DFT results

At the DFT (r2SCAN) level, Ga2O3 (gallium oxide) (R-3c) (corundum phase, relaxed shear deformation on the (0001) plane in the [-1100] direction) (remark: this method missed its lab check; in r2SCAN an instability sets in before the peak) shows an ideal shear strength (first maximum of the true stress) of 13.3 GPa and a ratio of ideal shear strength to shear modulus of 0.155.

At the DFT-PBEsol level, the Cu-Sn compound Cu3Sn (Pmmn) (D0a, axes ordered b < c < a, shear system (010)[100] with the remaining five stress components relaxed) (remark: the same calculation in r2SCAN missed its lab check) shows an ideal shear strength (first maximum of the true stress) of 5.74 GPa.

According to HSE06 on r²SCAN geometries, SiO2 (P41212) (α-cristobalite structure, in shear on (011) along [100], other stresses relaxed) (remark: the same calculation in r2SCAN missed its lab check; in r2SCAN an instability sets in before the peak) has an estimated ideal shear strength (ISS) at the peak strain from r2SCAN of 18.1 GPa.

According to DFT-PBEsol, WC (tungsten carbide) (P-6m2) (structure type WC, shear plane (0001), shear direction [1-100], constant hydrostatic stress 2 GPa (tensile), other σij relaxed, τ and γ taken from the hydrostatic state) (remark: not checked against measurements) has an ideal shear strength (first maximum of the true stress) of 36.2 GPa and an engineering shear strain γ at the ideal shear strength of 15.6 %.